Calculated properties

* zinc-blende InP [F-43m], O on P's site next to interstitial H, charge +2, atom: P with 4 In at 2.51 to 2.61 Å, 2.9 Å from the defect: HSE06 ΔSCF on r2SCAN geometries (remark: such values missed their lab check, which had only other elements; one k-point can split like atoms by about 0.3 eV) P 2p binding energy shift with respect to the pristine bulk 0.64 eV
* β-Si3N4, P-for-Si substitution paired with a P-for-Si substitution, charge -2, atom: P with 2 N at 1.79 to 1.80 Å and 1 Si at 2.23 Å, part of the defect: HSE06 ΔSCF on r2SCAN geometries (remark: such values missed their lab check, which had only other elements) ΔEB(P 2p) relative to P_Si (q = +1) -6.67 eV
* 4H-SiC, F interstitial paired with a P-for-Si substitution, 4H polytype, charge 0, on the Si site with 4 C at 1.88 to 1.89 Å, atom: P with 4 C at 1.82 to 1.85 Å, part of the defect: PBEsol ΔSCF on r2SCAN geometries (remark: such values missed their lab check, which had only other elements) ΔEB(P 2p) relative to P_Si (q = +1) -0.42 eV
* wurtzite GaN [P63mc, hexagonal], P-for-N substitution paired with an As-for-N substitution, charge +2, atom: P with 4 Ga at 2.26 to 2.48 Å and 1 As at 2.46 Å, part of the defect: r2SCAN ΔSCF (remark: such values missed their lab check, which had only other elements; less sure, as charge may have moved towards the hole) ΔEB(P 2p) relative to P_Ga (q = +2) -4.14 eV, final-state contribution to the P 2p core-level shift relative to P on the Ga site in charge state +2 -0.82 eV